[r2SCAN+U shifted to the HSE06 gap] Na2MgCo3O8 (C2/m): onset of direct absorption at 1 per μm = 3.03 eV, theoretical onset above band gap = 0.18 eV, onset of direct absorption at 10 per μm = 3.22 eV, direct absorption at 589 nm = 0.00 per μm, efficiency of an ideal solar cell 0.5 μm thick by direct absorption = 4.1 %
[r2SCAN+rVV10] Ag5Br4F2 (C2/m): volume = 23 Å³/atom
[r2SCAN] intermetallic Co13Ga9 (C2/m): nearest neighbours (Co–Ga) = 2.39 Å, nearest neighbours (Co–Co) = 2.44 Å
[r2SCAN+U] Ca2YbCu2O4Cl2 (I4/mmm): field gradient Vzz (Ca) = 0.34 ×10²¹ V/m², field gradient's asymmetry (Ca) = 0.12, quadrupole coupling size (Ca) = 0.337 MHz, highest NQR line (Ca) = 0.072 MHz, field gradient Vzz (Cu) = 2.93 ×10²¹ V/m², field gradient's asymmetry (Cu) = 0.04
[r2SCAN] intermetallic LaVSn3 (P6_3/mmc): states at Fermi level with spin-orbit coupling = 0.06 per eV per atom
[r2SCAN] cubic Laves phase NbCr2: states at the Fermi level per eV per atom of its element (Nb 4d) = 0.76, states at the Fermi level per eV per atom of its element (Cr 3d) = 1.01
[r2SCAN+rVV10] cesium barium bismuth iodide CsBaBiI6 (P312): energy above hull = 88 meV/atom, cohesive energy = 2.85 eV/atom, density = 4.27 g/cm³, formation energy with spin-orbit coupling = -1.215 eV/atom
[r2SCAN shifted to the HSE06 gap] β-silver orthovanadate: refractive index at 589 nm (across c) = 2.26, refractive index at 589 nm (along c) = 2.30
[r2SCAN] intermetallic SrLaZnIn (F-43m) (remark: metallic, and in good metals electrons carry most of the heat): electronic thermal conductivity by Wiedemann Franz at 300 K = 12 W/(m K), bulk over shear modulus = 1.69, longitudinal sound speed = 3.59 km/s, transverse sound speed = 2.06 km/s, mean sound speed = 2.29 km/s, Debye temperature = 219 K, minimum lattice thermal conductivity = 0.44 W/(m K)
[r2SCAN shifted to the HSE06 gap] magnesium gallium tin nitride MgGa2SnN4 (I-42m): theoretical onset above band gap = 0.02 eV, onset of direct absorption at 10 per μm = 3.34 eV, direct absorption at 589 nm = 0.00 per μm, efficiency of an ideal solar cell 0.5 μm thick by direct absorption = 13.7 %
[r2SCAN + SOC] rubidium tantalum bromide RbTaBr6 (F-43m): r2SCAN gap with the coupling = 1.91 eV
[r2SCAN] calcium cobalt germanide CaCo5Ge3 (Cmcm): magnetic moment = 0.6 μB/atom
[r2SCAN] La2Pd2In (Cmmm): plasma frequency = 3.50 eV, rms Fermi velocity = 4.39 ×10⁵ m/s, resistivity times mean free path = 19.7 ×10⁻¹⁶ Ω m², lowest plasma frequency = 2.84 eV, highest plasma frequency = 4.11 eV, resistivity times mean free path along best axis = 15.7 ×10⁻¹⁶ Ω m²
[r2SCAN] intermetallic Hf2Ti4In3 (C2/m): field gradient Vzz (Hf) = -15.8 ×10²¹ V/m², field gradient's asymmetry (Hf) = 0.29, quadrupole coupling size (Hf) = 1286 MHz, highest NQR line (Hf) = 273 MHz
[r2SCAN] hafnium titanium antimonide HfTiSb (P4/nmm): interband ε2 (0.5 eV) = 40, interband ε2 (0.75 eV) = 31, interband ε2 (1 eV) = 28, interband ε2 (1.25 eV) = 23, interband ε2 (1.5 eV) = 24, interband ε2 (2 eV) = 20
[r2SCAN] Fe2RhPd2 (C2/m): plasma frequency = 5.21 eV, rms Fermi velocity = 4.95 ×10⁵ m/s, resistivity times mean free path = 11.5 ×10⁻¹⁶ Ω m², lowest plasma frequency = 4.97 eV, highest plasma frequency = 5.42 eV, resistivity times mean free path along best axis = 9.76 ×10⁻¹⁶ Ω m²